r2SCAN gives Ba2Cu7(AsO4)6 [P-1] (at 600 K) a median free path (heat carriers) of 13 nm, a median speed (heat carriers) of 2.5 km/s and a median lifetime (heat carriers) of 5.2 ps. r2SCAN gives HoBi2O4Br [P4/mmm] (at 600 K) a lattice thermal conductivity (a) of 4.5 W/(m K), a lattice thermal conductivity (b) of 4.5 W/(m K) and a lattice thermal conductivity (c) of 0.77 W/(m K). r²SCAN+rVV10 predicts that Ca3AlSb3 [Pnma] (at 600 K) has a median speed (heat carriers along the best direction) of 1.6 km/s and a median lifetime (heat carriers along the best direction) of 5.3 ps. r²SCAN+rVV10 predicts that rhombohedral ordered GeTe$_{0.5}$Se$_{0.5}$ [R3m] (temp. 300 K) has a lattice thermal conductivity within one 100 nm grain (a) of 3.1 W/(m K), a lattice thermal conductivity within one 100 nm grain (b) of 3.1 W/(m K) and a lattice thermal conductivity within one 100 nm grain (c) of 0.50 W/(m K). r²SCAN+SOC gives electrons in AgCuIn2Sn2S8 [Imm2] (remark: The undoped crystal's own electrons and holes change the coefficient by 10 μV/K or more up to 10¹⁸ per cm³ at 900 K, and the second set's often at heavier doping and lower temperature too. Those values hang on the gap, and on giving electrons and holes the same relaxation time. r2SCAN usually makes a gap too narrow. HSE06 gives these bands a gap of 1.38 eV) a highest power factor over relaxation time (300 K) of 4.8 ×10¹⁰ W/(m K² s), a highest power factor over relaxation time (600 K) of 14 ×10¹⁰ W/(m K² s) and a highest power factor over relaxation time (900 K) of 26 ×10¹⁰ W/(m K² s). r2SCAN predicts that Ba(PF6)F [P-1] has a mean electronic permittivity of 2.10, a mean static permittivity of 7.0, a mean polar phonon of 34 meV and a mean phonon of 45 meV. r²SCAN+U predicts that orthorhombic Mo$_2$O$_{12}$Y$_5$ [Pmn2$_1$] has a rms displacement at 298 K (Y, a) of 0.062 Å, a rms displacement at 298 K (Y, b) of 0.064 Å, a rms displacement at 298 K (Y, c) of 0.067 Å, a rms displacement at 298 K (Mo, a) of 0.055 Å, a rms displacement at 298 K (Mo, b) of 0.058 Å and a rms displacement at 298 K (Mo, c) of 0.068 Å. r2SCAN gives monoclinic ordered AgBSe$_{1.5}$S$_{0.5}$ [C2] a largest Pockels coefficient of 2.58 pm/V, a largest n3r of 58.7 pm/V and a largest n3r over the permittivity along the field of 5.52 pm/V. HSE06+SOC predicts that electrons in monoclinic MgO$_6$V$_2$ [C2/c] (remark: The electrons are so heavy that they may hop rather than move in bands, which the calculation assumes) has a Seebeck coefficient at 900 K (doping 1e+18 per cm³) of -858 μV/K, a Seebeck coefficient at 900 K (doping 1e+19 per cm³) of -660 μV/K, a Seebeck coefficient at 900 K (doping 1e+20 per cm³) of -461 μV/K and a Seebeck coefficient at 900 K (doping 1e+21 per cm³) of -263 μV/K. r2SCAN gives monoclinic Ca$_2$O$_9$SrTe$_3$ [P2$_1$] (remark: signs depend on the cell's orientation) a piezoelectric strain coefficient (d34) of -7.7 pC/N and a piezoelectric strain coefficient (d36) of 3.5 pC/N. r2SCAN predicts that Pd2PtAg [Cmmm] has a phonon energy below which half of the resistivity at 77 K lies of 12 meV. HSE06 predicts that monoclinic FeMgO$_{12}$P$_4$ [C2/c] has an electronic permittivity of 2.54, a refractive index of 1.59, a birefringence of 0.018, a reflectance below the gap of 0.052 and an electronic polarisability of 17.5 Å³ per formula unit. r2SCAN predicts that Mg2SnO4 [Pbam] has a mean phonon frequency (Mg) of 316 cm-1, a mean phonon frequency (Sn) of 221 cm-1 and a mean phonon frequency (O) of 454 cm-1. r²SCAN+U gives triclinic AgCoO$_4$P [P-1] a rms displacement along one axis at 298 K (Ag) of 0.140 Å, a rms displacement along one axis at 298 K (Co) of 0.086 Å, a rms displacement along one axis at 298 K (P) of 0.076 Å and a rms displacement along one axis at 298 K (O) of 0.103 Å. HSE06+SOC predicts that electrons in monoclinic F$_5$OSn$_2$ [C2/m] has a Seebeck coefficient at 300 K (doping 1e+18 per cm³) of -402 μV/K, a Seebeck coefficient at 300 K (doping 1e+19 per cm³) of -211 μV/K and a Seebeck coefficient at 300 K (doping 1e+20 per cm³) of -68 μV/K. r²SCAN and r²SCAN+rVV10 predicts that orthorhombic AuLaSe$_3$Sr [Cmcm] has a highest polar longitudinal frequency of 197 cm-1.